DFT results

Calculations on the Au_Zn defect in ZnInGaO4 (R3m) (ordered model, charge +1, no free-carrier scattering, 1e20 defects/cm³) with HSE06 (partly with r2SCAN force constants) + T-matrix and Boltzmann transport (remark: the same calculation in r2SCAN missed its lab check on dopants that give free carriers; the real, disordered material conducts heat much less well) yield an average phonon-defect scattering rate at 1.5 THz due to the mass difference only of 4.4 ns⁻¹.
With PBEsol (partly with r2SCAN force constants) + T-matrix and Boltzmann transport, we obtain for Co on Ge's site in diamond-cubic Ge (Fd-3m) (neutral, 1 unpaired electron, 1e20 defects/cm³) (remark: the same calculation in r2SCAN missed its lab check; leaves out scattering by the defect's spin or reorientation; from a small supercell, whose images affect the defect strongly; the host's gap nearly or wholly closes in this functional; sensitive to a small gap between the defect's levels) an average phonon-defect scattering rate at 0.5 THz due to the mass difference only of 0.00050 ns⁻¹, an average phonon-defect scattering rate at 1 THz due to the mass difference only of 0.0092 ns⁻¹, an average phonon-defect scattering rate at 1.5 THz due to the mass difference only of 0.078 ns⁻¹, an average phonon-defect scattering rate at 2 THz due to the mass difference only of 0.62 ns⁻¹, an average phonon-defect scattering rate at 3 THz due to the mass difference only of 1.5 ns⁻¹ and an average phonon-defect scattering rate at 4 THz due to the mass difference only of 0.33 ns⁻¹.
With PBEsol (partly with r2SCAN force constants) + T-matrix and Boltzmann transport, we obtain for the Cl_C defect in 4H-SiC (4H polytype, hexagonal (h) C site, neutral, 1 unpaired electron, 1e20 defects/cm³) (remark: the same calculation in r2SCAN missed its lab check; leaves out scattering by the defect's spin or reorientation; from a small supercell, whose images affect the defect strongly) an average phonon-defect scattering rate at 2 THz due to the mass difference only of 0.060 ns⁻¹, an average phonon-defect scattering rate at 3 THz due to the mass difference only of 0.33 ns⁻¹, an average phonon-defect scattering rate at 4 THz due to the mass difference only of 1.2 ns⁻¹, an average phonon-defect scattering rate at 6 THz due to the mass difference only of 11 ns⁻¹, an average phonon-defect scattering rate at 8 THz due to the mass difference only of 48 ns⁻¹ and an average phonon-defect scattering rate at 12 THz due to the mass difference only of 21 ns⁻¹.